First-principles data

Calculations on BaNi5Sb2 (space group Immm) with DFT-r2SCAN yield a real part of the dielectric constant at a wavelength of 633 nm of -5.0 and an absorptive part ε_2 of the complex permittivity for 633 nm light of 12.

Calculations on Nb5Ta (space group Cmmm) with DFT-r2SCAN yield a principal EFG component V_zz at the Ta site of -0.53 ×10²¹ V/m², a tantalum electric field gradient (EFG) asymmetry parameter of 0.84, an abs(C_Q) for Ta of 40.8 MHz and a highest zero-field quadrupole resonance frequency of the Ta nuclei of 8.09 MHz.